Compound; System; Method; Remark; Ionization potential [eV]
CrPCl; atomically thin sheet; rev-vdW-DF2; doubtful; 6.4
indium monoselenide (InSe); atomically thin sheet; DFT (PBEsol); -; 5.8
InGaSSe; atomically thin sheet, two layers, parallel, Se over S; PBE+D3(BJ); -; 5.8
Bi2SeTe2; sheet, two layers, turned 180°, Te over Te; r2SCAN meta-GGA; doubtful; 6.0
PtSSe; atomically thin sheet, two layers, turned 180°, Se over Pt; PBE+D3(BJ); doubtful; 6.0
SnBiSbTe4; sheet; WC; -; 5.1
tungsten disulphide (WS2); atomically thin sheet, two layers, turned 180°, S over W; HSE06@PBE; -; 5.5
ordered InSe0.5S0.5; atomically thin sheet, two layers, parallel, S over a hollow; PBEsol+D3(BJ); doubtful; 5.7
HfSSe; atomically thin sheet, two layers, parallel, S over S; PBE+D3(BJ); -; 5.7
GaTe; sheet, two layers, parallel, Te over a hollow; r2SCAN meta-GGA; doubtful; 5.0
ordered AlSe0.5S0.5; atomically thin sheet, two layers, turned 180°, Se over S; PBE+D3(BJ); doubtful; 5.9
MoSeTe; atomically thin sheet, two layers, turned 180°, Te over Mo; rev-vdW-DF2; doubtful; 5.8
MnBi2Te4; atomically thin sheet, two layers, parallel, Te over Bi; PBE+D3(BJ); -; 4.6
Bi2Se2Te; atomically thin sheet; DFT-LDA; -; 6.1
MoSe2; sheet, two layers, turned 180°, Se over a hollow; DFT-LDA; -; 5.4
gallium(II) sulfide (GaS); atomically thin sheet, two layers, turned 180°, S over a hollow; PBE+D3(BJ); -; 6.0
WTe2; sheet, two layers, turned 180°, Te over W; HSE06 hybrid DFT; -; 5.0
ScSbSe2Te; atomically thin sheet, two layers, parallel, Te over Se; HSE06 hybrid DFT; doubtful; 3.9
ordered In0.5Ga0.5Se; atomically thin sheet, two layers, parallel, Se over Ga; PBE+D3; doubtful; 5.4
molybdenum ditelluride (MoTe2); atomically thin sheet, two layers, turned 180°, Te over Mo; optB86b-vdW; -; 5.0
HgGeSe2; atomically thin sheet; r2SCAN meta-GGA; doubtful; 5.8
GaSe; sheet, two layers, parallel, Se over Ga; vdW-DF-cx; -; 5.5
Sb2SeTe2; sheet, two layers, turned 180°, Se over Sb; PBE+D3; doubtful; 4.3
ScSbSeTe2; atomically thin sheet; vdW-DF2; doubtful; 5.9